Crystal	System	Functional	Remark	Reaction energy with each species adsorbed separately [eV]
reaction Rh(C2H4)(acac)* → Rh(acac)* + C2H4* on Rh(100)	acac: acetylacetonate	r²SCAN+rVV10//rev-vdW-DF2	this method puts whole depositions too far uphill	0.15
elementary step BHOC(CF3)(CHC(CF3)(O))* → BOC(CF3)(CHC(CF3)(O))* + H* over the Ir(100) slab	-	rev-vdW-DF2	not checked against measurements	-0.85